{"formula": "a-InGaZnO4 at a low density of 4.75 g/cm³", "case": "O atom (bonded to 1 Ga and 2 Zn; 3.26 Å from the defect) at an O vacancy (charge 0; the missing O was bonded to 1 Ga and 2 Zn; nearest metals Ga at 1.5 Å, Zn at 1.7 Å, Zn at 2.8 Å, In at 3.1 Å and Ga at 3.6 Å)", "xc": "DFT (r2SCAN)", "remark": "not checked against measurements; a learned potential made the glass; with the core hole its sign may differ", "initial-state chemical shift of the O 1s binding energy from its mean in the defect-free film [eV]": -0.43, "O 1s binding energy shift in the initial-state approximation, relative to the same atom without the defect [eV]": -0.03}
{"formula": "pristine TiN(100)", "case": "reaction MoCl5 → MoCl4* + Cl* at a full inhibitor layer of benzotriazole (bound by benzotriazole → C6H4N3* + ½ H2; 5.0 per nm²), less one molecule per cell,, simulation cell cross-section 1.78 nm²", "xc": "r2SCAN+rVV10", "Bader charge of the reacting Ti atom at the transition state [e]": 1.91, "Bader charge of the reacting Mo atom at the transition state [e]": 1.63, "Bader charge of the reacting Cl atom at the transition state [e]": -0.65}